Simulation summary

Formula  Space group  System  Theory  Remark  Result  observed
Ag1 Li1 Te1(110) slab  F-43m  11.5 Å film  DFT-PBEsol  -  IP 4.33 eV  -
cubic tungsten(VI) oxide  -  hydrogen replacing oxygen, 1 in 24  DFT-PBEsol  doubtful  substitutional energy 2.57 eV  -
Al2O3  Pnnm  (010) surface, 9.7 Å film  DFT-r2SCAN  -  IP 7.82 eV  -
cristobalite silicon dioxide(001) slab  P41212  8.7 Å film  r2SCAN+D3(BJ)  -  IP 8.45 eV  SiO2 (amorphous): ionisation energy = 9.4 eV
Ge3 O8 Zr1  Immm  bismuth replacing germanium (site 2 of 2), 1 in 6  vdW-DF-cx  doubtful  net μ_spin per cell 0.000 Bohr magnetons; maximum local spin moment 0.000 Bohr magnetons  -
CsRbI2  -  (11-20) film, about 11 Å thick ({110} on the underlying cubic axes)  DFT (LDA)  -  CBM depth below vacuum 2.20 eV  -
beta-TaNO  -  -  BLYP  doubtful: it includes the strain energy of another functional's geometry  E_f -2.11 eV per atom  -
Al4P2AsSb  R3m  (11-20) surface, 8.1 Å film  PBEsol+D3(BJ)  doubtful: it includes the strain energy of another functional's geometry  surface energy 0.97 J/m2  -
ordered GaSe0.25S0.75  -  sheet  WC  -  computed bandgap energy 2.17 eV  -
ordered NiGe0.5Si0.5(010) slab  Pmn21  5.3 Å film  DFT-PBEsol  -  surface energy 1.92 J/m2  -
YScAlN3  Imm2  -  DFT-PBEsol  -  volume per atom 11.5 Å3/atom  -
As1 Nb1 P1 Ta1  Pmm2  titanium replacing niobium (next to 6 P), 25% Ti  DFT-PBEsol  doubtful  mean density of states in a window of roughly ±0.4 eV centred on E_F 0.326 states/eV per atom  -
Hf1 Pt1 Se4  P-3m1  bromine replacing selenium (next to 3 Pt), 1 in 16  rev-vdW-DF2  -  substitutional energy 0.42 eV  -
Co1 Mn1 Pd6  P4/mmm  -  DFT-PBEsol  -  volume per atom 14.0 Å3/atom  -
ordered Mg0.4Zn0.6S  Cm  neutral zinc monovacancy (site 2 of 3), 30-atom cell  DFT-PBE  -  net μ_spin per cell 1.997 Bohr magnetons; maximum local spin moment 0.295 Bohr magnetons  -
As1 Bi1 Ga2  R3m  -  vdW-DF-cx  -  mean density of states in a window of roughly ±0.2 eV centred on E_F 0.095 states/eV per atom  -